First-principles data

1. α-cristobalite SiO2(101) with 4.9 single silanols per nm², etch step (*O)3Si(OH) + HF(g) + H2O(g) → (*O)3SiF + H2O(g) + H2O(g) (HF replacing OH, with H2O as the proton's relay), 1.63 nm² cell: r2SCAN+rVV10 zero-point correction to the activation barrier (from the adsorbed state) 0.03 eV, zero-point correction to the transition-state energy (relative to the separated reactants) 0.22 eV, zero-point correction to the co-adsorption energy of both molecules before reaction 0.19 eV, zero-point correction to the reaction energy (from the separated reactants to the separated products) 0.01 eV